Calculated properties

rhombohedral U$_{3}$Zr$_{5}$N$_{8}$ in R-3m, rhombohedral was studied in DFT-r2SCAN, where its shear elastic modulus equals 118 GPa and its E equals 304 GPa.

monoclinic Ba$_{2}$GdMoO$_{6}$ in C2/m, monoclinic was studied in r2SCAN+U, where its shear elastic modulus equals 65 GPa and its E equals 168 GPa.

Zr4C3N in R-3m was studied in DFT-r2SCAN, where its shear elastic modulus equals 181 GPa and its E equals 432 GPa.

monoclinic WB$_{26}$N$_{27}$ in Cm, monoclinic was studied in r2SCAN+rVV10, where its shear elastic modulus equals 92 GPa and its E equals 226 GPa.